Calculated properties

InSnSb (P3m1) | HSEsol | softest optical mode frequency at q = 0 (negative if unstable) 80.75 cm⁻¹
AgAlCl₃Br (P1) | SevenNet-0+D3(BJ) (machine-learned potential) | softest optical mode frequency at q = 0 (negative if unstable) 29.53 cm⁻¹